Computed values

Crystal & Symmetry & Case & Method & Remark & Result & lab value \\
\hline
HfMo2VO8 & C222 & - & r²SCAN & not the ground state & net magnetic moment 0.42 μB per atom & - \\
orthorhombic Ca1 O2 Sn1 & Pmmn, #59 & - & HSE06+BSE & - & binding energy of the lowest direct exciton 0.331 eV; energy of the lowest bright exciton 0.940 eV; onset of strong absorption (10 per μm) 0.819 eV & - \\
orthorhombic B4 Co1 Ni7 & Cmm2, #35 & - & LDA & - & density of states within about 0.4 eV of the Fermi level 0.745 states/eV per atom; largest spin moment on one atom 0.011 μB & - \\
orthorhombic Ir1 Ti1 & Pmma, #51 & - & rVV10 & doubtful & extinction coefficient at 589 nm 3.510 & - \\
Ir21B6Sn2 & Fm-3m & - & MACE-MPA-0 (machine-learned potential) & without LO-TO splitting & highest zone-center phonon frequency 413 cm⁻¹ & - \\
orthorhombic Al1 Ga2 In1 Sb4 & Aem2, #39 & - & rSCAN & doubtful: it includes the strain energy of another functional's geometry & energy relative to the I-4 order 2.039 meV/atom & - \\
tetragonal Ca1 N2 Zr1 & P4/nmm, #129 & - & r²SCAN & - & bulk modulus 122 GPa & - \\
ZrSi2 & P6422 & - & PBEsol & - & density of states within about 0.2 eV of the Fermi level 0.436 states/eV per atom; shear modulus (Hill average) 102.7 GPa; Young's modulus (Hill average) 248.4 GPa; elastic constant C11 285.6 GPa; elastic constant C12 71.00 GPa; elastic constant C13 48.97 GPa & ZrSi2 (Cmcm): Young's modulus = 234.8 GPa (ceramic, 293 K, hot pressed, grain size 20-30 um) \\
monoclinic Ag2 Au1 Sn4 & C2/m, #12 & - & r²SCAN & - & volume 23.4 Å³ per atom & - \\
cubic Ir3 Mn4 Pt1 Rh4 Si4 & P$\bar{4}$3m, #215 & - & HSE06 & - & net magnetic moment 1.30 μB per atom & - \\
Ir3Co & I4/mmm & +2% uniaxial strain along [001] & HSE06 & - & theoretical band gap 0.00 eV & - \\
monoclinic Ni2 Pt1 Si4 Ti1 & Pm, #6 & -3% uniaxial strain along [001] & WC & - & density of states within about 0.2 eV of the Fermi level 0.568 states/eV per atom; energy relative to the unstrained cell 4.332 meV/atom; uniaxial stress, positive in tension -3.374 GPa & - \\
Zr3Ir2RhGa3 & P-62m & - & HSE06 & - & volume 17.0 Å³ per atom & - \\
rhombohedral CsAuF$_6$ (cesium hexafluoroaurate) & R$\bar{3}$, #148 & - & r²SCAN & - & theoretical band gap 2.94 eV & - \\
tetragonal Ca1 Cu1 Fe1 Ge2 & I$\bar{4}$m2, #119 & -2.4% biaxial strain in the (001) plane & PBEsol & not the ground state & net magnetic moment 0.40 μB per atom & - \\
cubic Cr1 Rh3 & Pm$\bar{3}$m, #221 & - & LDA & - & volume 12.8 Å³ per atom & - \\